With rev-vdW-DF2, we obtain for CH2CCCHCH2CHC adsorbed on Ir(111) a shortest interfacial C–Ir bond, adsorbate C to surface Ir of 1.98 Å and a r_max(C–C), adsorbate-internal bonds of 1.53 Å.